Task: estimate the DFT-r2SCAN result for ZnW$_2$Nb$_2$Ti$_2$ [I4/mmm].
Answer: volume 16.4 Å³/atom

Task: estimate the DD-r2SCANH with spin-orbit coupling result for CsScP2S6 [P312].
Answer: calculated band gap 4.45 eV

Task: estimate the r2SCAN+rVV10 result for SnGa$_2$Tc [P2$_1$/c].
Answer: energy above competing phases -2 meV/atom

Task: estimate the r2SCAN+U result for Cu2MgTi2Ta2O12 [Pnnn].
Answer: shear modulus 117 GPa and Young's modulus 299 GPa

Q: What does r2SCAN+rVV10 give for Ti$_2$Tl$_6$O$_7$ [C2/m]?
A: The shear modulus is 12 GPa and the Young's modulus is 31 GPa.

Q: What does DFT-r2SCAN give for Ac8Sn4O3 [Pmm2]?
A: The shear modulus is 32 GPa and the Young's modulus is 81 GPa.

Q: What does r2SCAN+rVV10 give for Cu$_3$K$_2$Se$_3$ [P6$_3$/mcm]?
A: The width of the clear window above the lowest plasmon is 1.73 eV, the width of the hyperbolic range of photon energy is 1.10 eV, the chroma C* is 15, the lightness L* is 32, the redness a* is -1 and the yellowness b* is -15.

Task: estimate the DFT-r2SCAN result for scandium aluminate (ScAlO$_3$) [P2$_1$/c].
Answer: formation energy -3.55 eV/atom